Simulation summary

| Formula | Space group | System | Method | Result | observed |
|---|---|---|---|---|---|
| rocksalt KI | - | - | PBEsol+D3(BJ) | calculated direct gap E_g,dir 4.040 eV | band gap = 6.2 eV (B1 (NaCl-type)) |
| ordered CdS0.25Se0.25Te0.5 | Pm, #6 | 0.5 GPa | HSE06 hybrid DFT | calculated band gap 0.71 eV | - |
| ordered LiTa0.5Nb0.5O3 | Fm-3m, #225 | - | revTPSS | m_e* 0.40 m₀ | - |
| Hf1 O4 Si1 | Ima2, #46 | - | HSE06@PBE | calculated direct gap E_g,dir 6.114 eV | - |
| ordered Mg0.5Cd0.5In2O4 | F-43m, #216 | fixed MgCdGa4O8 cell | GGA-PBE | average nearest-neighbor distance 1.998 Å; average In-site bond length (6 nearest neighbors) 2.098 Å | - |
| Ag1 Ga1 Mg2 Se4 | Pmn21, #31 | +3.6% (010) biaxial strain, out-of-plane dimension fixed | GGA-PBEsol | directionally averaged hole effective mass (harmonic mean) 0.400 m₀; strain energy 22.33 meV per atom; avg. in-plane stress (+ = tension) 3.725 GPa | - |
| B2 Ba2 Cu1 O6 | R-3m, #166 | 12 GPa | r2SCAN meta-GGA | electronic density of states near the Fermi level (within about 0.4 eV) 0.191 states/eV per atom; spin polarization near E_F -99.89 %; largest single-site spin moment (m_max) 0.691 μB | - |
| ordered Ga1.5Al0.5NAs | Cm, #8 | - | GGA-PBEsol | average As-site bond length (4 nearest neighbors) 2.399 Å | - |
| Cr2 Pt1 Se2 Te4 | P3m1, #156 | +3% (0001) biaxial strain, out-of-plane dimension fixed | rev-vdW-DF2 | average nearest-neighbor distance 2.654 Å; smallest first-neighbour distance of tellurium 2.695 Å; longest center-to-vertex distance in the Te coordination polyhedron 2.758 Å | - |
| Al1 N3 Sc2 | Immm, #71 | biaxial ε_∥ = +1.5%, (001) plane | r2SCAN meta-GGA | directionally averaged hole effective mass (harmonic mean) 0.414 m₀; strain energy 7.128 meV per atom; avg. in-plane stress (+ = tension) 7.433 GPa | - |
| ordered Hf0.25Zr0.75Si2 | C222, #21 | - | GGA-PBE | average volume per atom 16.5 Å³/atom | - |
| SnCl4 | P2/c | +1.6% biaxial strain in the (001) plane | PBE+D3(BJ) | average volume per atom 27.9 Å³/atom | - |
| Al6 Ga1 P7 | I-4m2, #119 | - | GGA-PBEsol | directionally averaged hole effective mass (harmonic mean) 0.332 m₀ | - |
| Mn1 Ni6 V1 | Pmm2, #25 | shear strain of +1.5% between the [010] and [100] directions | SevenNet-0 (machine-learned potential) | strain energy 0.478 meV per atom; tangential stress 0.918 GPa | - |
| zincblende AgCl | - | uniaxially strained by +2% along [110] | GFN1-xTB (tight binding) | strain energy 0.600 meV per atom; uniaxial stress σ (positive in tension) 0.369 GPa | - |
| klockmannite CuSe | P63/mmc, #194 | 3 GPa | GGA-PBEsol | lattice parameter along the a axis 3.920 Å; unit-cell parameter c 16.93 Å; D_calc 6.304 g cm⁻³; average nearest-neighbor distance 2.321 Å; smallest first-neighbour distance of copper 2.263 Å; longest center-to-vertex distance in the Cu coordination polyhedron 2.407 Å | CuSe (klockmannite, P63/mmc) at ambient pressure: density = 6.12 g/cm³ (calculated from X-ray cell); CuSe (klockmannite, approximately B18 type, P63/mmc) at ambient pressure: a = 3.94, c = 17.25 Å (subcell; superstructure a'=12a) |